DFT results

At the transition-state theory on PBEsol with r2SCAN+rVV10's prefactor level, one Cu ad-atom on Cu(100) covered by 1.0 ML of pseudomorphic Zn (remark: not checked against measurements; the added element's arrangement is assumed; the prefactor is assumed, and may be tenfold off) shows an atomic exchange rate per path, adatom with surface atom, at 25 °C of 2.1e+08 s⁻¹, an atomic exchange rate per path, adatom with surface atom, at 100 °C of 1.5e+09 s⁻¹, an atomic exchange rate per path, adatom with surface atom, at 250 °C of 1.4e+10 s⁻¹ and an atomic exchange rate per path, adatom with surface atom, at 400 °C of 4.7e+10 s⁻¹.